RbKF₂ (#166) by r2SCAN (remark: without LO-TO splitting) -> highest-frequency Γ mode without LO–TO splitting 254 cm^-1
InB3N4 (Pm) by r2SCAN -> hole conductivity effective mass (directional harmonic mean) 0.359 m_0
Hf₂GaC (#166) by r2SCAN+rVV10 -> volume per atom 16.0 Å3/atom
Cs₂NaAlBr₅F (#107) by PBEsol -> hole conductivity effective mass (directional harmonic mean) 0.931 m_0, G_H 10.17 GPa, aggregate Young's modulus Y (VRH) 26.11 GPa, Γ-point frequency of the computational cell's topmost phonon branch 603.9 cm^-1, Poisson's ratio (Voigt–Reuss–Hill average) 0.284, longitudinal wave velocity of the polycrystalline aggregate 2.832 km/s